DFT results

We ran r2SCAN on antipolar orthorhombic (Pbca) Hf0.5Zr0.5O2 with Y on 3.12% of the cation sites and F on 1.56% of the anion sites (stress-free, one quasi-random Zr16Hf15YO63F cell) (remark: not checked against measurements) and found that its energy relative to the polar Pca21 phase is -11.4 meV per formula unit.
We ran PBEsol on non-polar orthorhombic (Pbcn) HfO2 with Tb on 6.25% of the cation sites and compensating vacancies on 1.56% of the O sites (stress-free, one quasi-random Hf30Tb2O63 cell) (remark: not checked against measurements) and found that its energy relative to the polar Pca21 phase is 84.4 meV per formula unit.